Calculated properties

Crystal & Symmetry & System & Functional & Result \\
\hline
Ba2TiNbO6 & Fm-3m & at 4 GPa & PBEsol+DMFT & largest lasting moment of a d shell in the paramagnet 0.148 μB; largest instantaneous moment of a d shell 1.426 μB; mass enhancement of the quasiparticles 1.236 \\
Ba3NiO4 & R-3c & -1.2% uniaxial strain along [11-20] & PBEsol+DMFT & largest lasting moment of a d shell in the paramagnet 1.883 μB; largest instantaneous moment of a d shell 1.928 μB \\
CoRuPd4Al6 & I4/mmm & - & PBEsol+DMFT & largest lasting moment of a d shell in the paramagnet 0.095 μB; largest instantaneous moment of a d shell 1.341 μB; mass enhancement of the quasiparticles 1.080 \\
delafossite CuAlO$_2$ & #166 & +2% uniaxial strain along [0001] & PBEsol+DMFT & largest lasting moment of a d shell in the paramagnet 0.005 μB; largest instantaneous moment of a d shell 0.353 μB \\
cubic ScPdP & #216 & on the lattice of ScPdAs & PBEsol+DMFT & largest lasting moment of a d shell in the paramagnet 0.000 μB; largest instantaneous moment of a d shell 0.785 μB \\
rhombohedral Na$_2$NiO$_2$ & #166 & - & PBEsol+DMFT & largest lasting moment of a d shell in the paramagnet 1.658 μB; largest instantaneous moment of a d shell 1.782 μB; mass enhancement of the quasiparticles 3.426 \\
tetragonal NiAl$_2$ & #140 & - & PBEsol+DMFT & largest lasting moment of a d shell in the paramagnet 0.000 μB; largest instantaneous moment of a d shell 0.948 μB; mass enhancement of the quasiparticles 1.062 \\
orthorhombic FePb$_2$ & #69 & - & PBEsol+DMFT & largest lasting moment of a d shell in the paramagnet 2.057 μB; largest instantaneous moment of a d shell 2.450 μB \\
tetragonal CoPd$_3$ & #123 & -2% biaxial strain in the (001) plane & PBEsol+DMFT & largest lasting moment of a d shell in the paramagnet 1.853 μB; largest instantaneous moment of a d shell 1.997 μB \\
NiIn2 & Fm-3m & - & PBEsol+DMFT & largest lasting moment of a d shell in the paramagnet 0.042 μB; largest instantaneous moment of a d shell 0.942 μB; mass enhancement of the quasiparticles 1.139 \\
orthorhombic RuIr$_3$ & #47 & - & PBEsol+DMFT & largest lasting moment of a d shell in the paramagnet 0.121 μB; largest instantaneous moment of a d shell 1.570 μB; mass enhancement of the quasiparticles 1.060 \\
TiFe4Au & F-43m & - & PBEsol+DMFT & largest lasting moment of a d shell in the paramagnet 1.533 μB; largest instantaneous moment of a d shell 2.251 μB; mass enhancement of the quasiparticles 3.635 \\